First-principles data

## Ba-substituted polar orthorhombic HfO$_{2}$ with Ba on 3.12% of cation sites and 1.56% of the O sites vacant to compensate it, -1% biaxial strain relative to the polar phase's (001) plane, lowest-energy orientation for this phase, one Hf$_{31}$BaO$_{63}$ SQS cell
r2SCAN+rVV10 results
effective coordination number (ECN) of Ba: 6.9
mean bond length around Ba: 2.581 Å
effective coordination number (ECN) of Hf: 6.7
mean bond length around Hf: 2.121 Å
effective coordination number (ECN) of O: 3.3
mean bond length around O: 2.121 Å

## polar orthorhombic (Pca21) ZrO2 with Ba on 3.12% of the cation sites and compensating vacancies on 1.56% of the O sites, clamped to the polar phase's (001) plane at -3% biaxial strain, in its own lowest orientation, one quasi-random Zr31BaO63 cell
r2SCAN+rVV10 results
effective coordination number (ECN) of Ba: 6.9
mean bond length around Ba: 2.602 Å
effective coordination number (ECN) of Zr: 6.6
mean bond length around Zr: 2.136 Å
effective coordination number (ECN) of O: 3.3
mean bond length around O: 2.135 Å

## Ba-substituted polar orthorhombic Hf$_{0.5}$Zr$_{0.5}$O$_{2}$ with Ba on 3.12% of cation sites and 1.56% of the O sites vacant to compensate it, (001) thin film under -2% biaxial strain, one quasirandom Zr$_{16}$Hf$_{15}$BaO$_{63}$ supercell
r2SCAN+rVV10 results
effective coordination number (ECN) of Ba: 6.9
mean bond length around Ba: 2.581 Å
effective coordination number (ECN) of Hf: 6.7
mean bond length around Hf: 2.114 Å
effective coordination number (ECN) of Zr: 6.6
mean bond length around Zr: 2.129 Å